First-principles data

We ran DFT-r2SCAN on Co2Ge3O8 (Pmn21) and found that its volume is 10.3 Å³ per atom.

We ran phonons alone in r2SCAN, at 300 K on orthorhombic ordered HoGe0.25Si0.75 (Pmm2) and found that its mean free path of electrons at 300 K in r2SCAN is 7.8 nm.

When cubic ordered Ga0.25Al0.75P (P-43m) is calculated with r2SCAN+rVV10, the density is 2.80 g/cm³, the energy above competing phases is 3 meV/atom and the cohesive energy is 4.23 eV/atom.

We ran DFT-r2SCAN on Hf2Pt3 (I4/mmm) and found that its formation energy is -1.18 eV per atom.

When orthorhombic Rh1 Sc2 Y1 (Pnma) (gap: HSE06, wavelength: 365, period: 100, width: 30, height: 150) is calculated with Meep, on PBEsol, the wire-grid extinction ratio at 365 nm is 30.3 dB and the wire-grid transmittance at 365 nm is 66 %.

We ran rev-vdW-DF2 on HoO(NO3) (Aem2) and found that its density is 5.46 g/cm³ and its energy above competing phases is 28 meV/atom.

When Sc2Mo (P21/m) (no spin) is calculated with DFT-r2SCAN, the density is 4.98 g/cm³, the cohesive energy is 4.37 eV/atom and the states at Fermi level is 1.142 per eV per atom.

We ran DFT-r2SCAN on orthorhombic Fe2 Sc6 Tl1 (Immm) and found that its bulk modulus is 67 GPa.

We ran DFT-r2SCAN on Ta5Ga3 (I4/mcm) and found that its bulk modulus is 196 GPa.

When Ca3WO6 (P21/c) is calculated with HSE06, of the electrons alone, at long wavelengths, the birefringence is 0.033 and the refractive index is 1.948.

When triclinic H2 Li3 O16 P4 V2 (P1) (double counting: fixed, bands: r2scan, kelvin: 600, wavelength: 633) is calculated with r2SCAN+DMFT at 600 K with no U on the anions and a fixed double counting, paramagnetic, at long wavelengths, the long-wave refractive index by DMFT is 1.957.

When orthorhombic N3 P1 Si1 (Pmn21) is calculated with DFT-r2SCAN, the volume is 11.1 Å³ per atom.

We ran DFT-HSE06 on monoclinic As1 K2 S3 (P21/c) and found that its calculated band gap is 2.90 eV.

When Zn4SeS3 (P-43m) is calculated with r2SCAN+rVV10, the formation energy is -0.93 eV per atom.

We ran DFT-r2SCAN on tetragonal ordered Mg0.5Zn0.5Te (P-4m2) and found that its formation energy is -0.80 eV per atom.

When CsGaS2-mC16 is calculated with strained cells' levels (r2SCAN, without spin-orbit coupling), the electrons' deformation potential is 0.7 eV.

When rhombohedral K1 S2 Sm1 (R-3m) is calculated with DFT-HSE06 (remark: 4f levels left out), the calculated band gap is 3.14 eV.

When monoclinic I3 Nd1 Sc1 (C2/m) is calculated with r2SCAN+rVV10, the volume is 36.3 Å³ per atom.

We ran DFT-r2SCAN on Tl2Ti2O7 (C2/m) and found that its formation energy is -2.12 eV per atom.

We ran DFT-r2SCAN on trigonal C3 Nb2 Zr1 (P-3m1) (spin-orbit: if heavy) and found that its phonon-limited resistivity at 300 K along the best direction in r2SCAN, with any correction for spin-orbit coupling is 27.67 μΩ cm, its ratio of the highest to the lowest resistivity by direction in r2SCAN, with any correction for spin-orbit coupling is 1.01, its phonon-limited resistivity at 77 K by Ziman's formula in r2SCAN, with any correction for spin-orbit coupling is 2.98 μΩ cm, its rise of the phonon-limited resistivity with temperature at 300 K in r2SCAN, with any correction for spin-orbit coupling is 0.427 % per K, its Drude lifetime of the electrons at 300 K in r2SCAN, with any correction for spin-orbit coupling is 5.8 fs and its plasma energy in r2SCAN, with any correction for spin-orbit coupling is 5.52 eV.

We ran DFT-r2SCAN on LaFeRhGe2 (I-4m2) and found that its formation energy is -0.69 eV per atom.

We ran DFT-HSE06 on monoclinic Ce1 O5 Te1 (C2/c) and found that its calculated band gap is 3.15 eV.

When rhombohedral B2 O6 Sn1 Zn1 (R-3) is calculated with DFT-HSE06, the lattice thermal conductivity in its best direction at 300 K by the Boltzmann equation in HSE06 is 9.92 W/(m K).

When wurtz-stannite Li2CdGeO4 is calculated with DFT-r2SCAN, the formation energy is -1.94 eV per atom.